Simulation summary

When a SrMg2Sb2(0001) (P-3m1)/MoO3(100) (Pnma) stack is calculated with r²SCAN+rVV10, the work of separation is 1.01 J/m², the shortest distance across is 1.97 Å and the interface dipole is -2.49 eV.
We ran r²SCAN+rVV10 with HSE06 band edges on Pm-3m NdHg(110) on F-43m ScAuSn(110) (remark: this method failed a lab check: a barrier's change between two metals on one substrate; 4f levels left out) and found that its electron barrier is 0.30 eV and its hole barrier is -0.15 eV.
We ran r²SCAN+rVV10 on a ZrRu(100) (Pm-3m)/MoS2(0001) (P6_3/mmc) stack (remark: this method failed a lab check: work of separation) and found that its work of separation is 2.05 J/m².
We ran r2SCAN on a Pt2Ga3/4H-SiC(000-1) Schottky contact and found that its interface energy is 1.44 J/m².
When a Tl(10-10) (P6_3/mmc)/PdGe(011) (Pnma) stack is calculated with r²SCAN+rVV10, the work of separation is 1.42 J/m², the shortest distance across is 2.94 Å and the contact potential is -1.06 eV.
We ran r²SCAN with HSE06 band edges on a NiSi/CdSe(10-10) Schottky contact (remark: this method failed a lab check: a barrier's change between two contacts on one III–V crystal; this method failed a lab check: a barrier's change between two nitrides or other such compounds on Si or Ge) and found that its electron barrier is 0.12 eV and its hole barrier is 1.30 eV.
We ran r²SCAN+rVV10 on an YSi2(10-10) (P6/mmm)/AgInTe2(001) (I-42d) stack (remark: this method failed a lab check: work of separation) and found that its work of separation is 1.13 J/m².
We ran r²SCAN+rVV10 with HSE06 band edges on Ag2ZnSnS4(001) (I-42m) covered by BaWO4(001) (I4_1/a) and found that its valence offset (film less substrate) is -2.98 eV and its conduction offset (film less substrate) is 1.91 eV.
When Al(001) on TaSi2(0001) (C40 structure) is calculated with r²SCAN+rVV10, the work of separation is 3.04 J/m², the work of adhesion (at most twice the metal's surface energy) is 2.39 J/m², the contact angle is 0 degrees and the spacing is 2.11 Å.
We ran r²SCAN+rVV10 with HSE06 band edges on Zr(0001) (P6_3/mmc) deposited on GaSb(111)A (F-43m) (remark: this method failed a lab check: a barrier's change between two metals on one substrate) and found that its electron barrier is 0.46 eV and its hole barrier is 0.16 eV.
We ran r²SCAN+rVV10 on a NiAl(110) (Pm-3m)/CsCl(110) (Pm-3m) stack (remark: this method failed a lab check: work of separation) and found that its work of separation is 0.38 J/m².
We ran r²SCAN+rVV10 on a GdSb(100) (Fm-3m)/ScGe(111) (Cmcm) stack and found that its work of separation is 1.34 J/m², its shortest distance across is 2.85 Å and its contact potential is -0.07 eV.
When In(101) (I4/mmm) deposited on CaZn2P2(0001) (P-3m1) is calculated with r²SCAN+rVV10 with HSE06 band edges (remark: this method failed a lab check: a barrier's change between two metals on one substrate), the electron barrier is 1.18 eV and the hole barrier is 0.32 eV.
When the SrTiO3/Ca0.5Pb0.5Hf0.5Ge0.5O3 heterojunction, pseudomorphic on SrTiO3(001) is calculated with a dielectric-dependent hybrid with spin–orbit coupling (remark: this method failed a lab check: barrier for electrons), the electron barrier from the first layer into the second is 1.829 eV.
We ran r²SCAN+rVV10 with HSE06 band edges on Ge(110) (Fd-3m) covered by Ga2AsP(100) (P-4m2) [zincblende (110)] (remark: not checked against measurements) and found that its valence offset (film less substrate) is -0.76 eV and its conduction offset (film less substrate) is 0.33 eV.
When ZrSiSe(001) (P4/nmm) deposited on K3Sb(0001) (P6_3/mmc) is calculated with r²SCAN+rVV10 with HSE06 band edges (remark: this method failed a lab check: a barrier's change between two metals on one substrate), the electron barrier is 0.62 eV and the hole barrier is 0.24 eV.
We ran r²SCAN+rVV10 on an AlInAs2(001) (P-4m2) [zincblende (100)]/NiO(100) (Fm-3m) stack and found that its work of separation is 1.00 J/m², its shortest distance across is 2.22 Å and its interface dipole is 0.34 eV.
When Pm-3m MgPd(110) on P63/mmc MoS2(0001) is calculated with r²SCAN+rVV10, the shortest distance across is 2.50 Å and the interface dipole is -0.60 eV.
We ran r²SCAN with HSE06's opening on a-SiO2/largely crystalline HfO2 with a dipole layer of mixed oxide, 75% Al plus 25% Ag (remark: a learned potential made the glass) and found that its calculated slab gap is 4.322 eV.
We ran r²SCAN+rVV10 with HSE06 band edges on the β-silicon nitride-type Si3N4(0001)/Pd(111) interface and found that its electron barrier is 4.22 eV.
When Ba2ZrO4(110) (I4/mmm) covered by GdTaO4(001) (P2/c) is calculated with r²SCAN+rVV10 with HSE06 band edges (remark: 4f levels left out), the valence offset (film less substrate) is -0.73 eV and the conduction offset (film less substrate) is 0.26 eV.
When a Si2CN4(100) (Aea2)/Co(10-11) (P6_3/mmc) stack, which rearranged is calculated with r²SCAN+rVV10 (remark: an idealized interface; this method failed its lab check), the inverse interface capacitance with frozen ions is -3.3 m²/F and the added equivalent oxide thickness with frozen ions is -1.1 Å.
We ran r²SCAN+rVV10 with HSE06 band edges on I4/mmm In(101) on I-42d CdGeAs2(101) (remark: this method failed a lab check: a barrier's change between two metals on one substrate) and found that its electron barrier is 0.04 eV and its hole barrier is 0.41 eV.
We ran r²SCAN+rVV10 with HSE06 band edges on HoS(100) (Fm-3m) deposited on CdO(100) (Fm-3m) (remark: this method failed a lab check: a barrier's change between two metals on one substrate; 4f levels left out) and found that its electron barrier is -1.40 eV and its hole barrier is 2.28 eV.